We ran GGA-PBE on Cr₄Mo₄CN₇ (space group P3m1) (+1% isotropic strain within the (0001) plane) (remark: doubtful) and found that its average volume per atom is 9.3 Å³ per atom.